| formula | system | theory | result |
|---|---|---|---|
| exit-channel complex of the gas-phase Hf(CH3)2F2 + Al(CH3)3 → Hf(CH3)3F + Al(CH3)2F ligand exchange | multiplicity: singlet | ωB97X-D3(BJ) | Hf–F distance (bond broken in the reaction) 2.15 Å; MBO of the Hf–F bond that breaks in the reaction 0.44; Al–C distance (bond broken in the reaction) 2.02 Å; MBO of the Al–C bond that breaks in the reaction 0.85; Hf–C distance (bond formed in the reaction) 2.70 Å; MBO of the Hf–C bond that forms in the reaction 0.25 |
| gas-phase ligand exchange between HfF4 and SiH2I2 to form HfF3I and SiH2FI | - | ωB97X-D3(BJ) | reacting Hf-F bond length in reactant 1 1.90 Å; Hf-F Mayer BO (reacting bond, reactant 1) 0.98; atomic charge of Hf in the first reactant from Hirshfeld population analysis 1.07 e; length of the silicon–iodine bond that reacts in the second reactant 2.41 Å; MBO of the reacting Si–I bond in reactant 2 1.18; Hirshfeld charge at the Si center of the second reactant 0.24 e |